With r²SCAN+rVV10, we obtain for a polar orthorhombic HfO2(111) thin film (space group Pca2_1) with gold (111) top and bottom electrodes shorted together (6 cation monolayers, single-domain state, abrupt contacts to face-centred cubic Au strained onto the film, P defined relative to centrosymmetric cubic fluorite) (remark: not checked against measurements) an average out-of-plane polar displacement of cations relative to anions in the bulk of 0.17 Å.